With r2SCAN on HSE06 geometries, we obtain for As on N's site next to a vacancy of Ga in wurtzite GaN in P63mc (charge -2, spin 1/2, about Cs symmetry, nucleus: Ga with 3 N at 1.94 to 1.97 Å and 1 As at 2.37 Å, 2.37 Å from the atom with the most spin) a ⁶⁹Ga nuclear quadrupole coupling eQV_zz/h of -8.84 MHz and a Voronoi atomic spin population ρ of 0.040 electrons.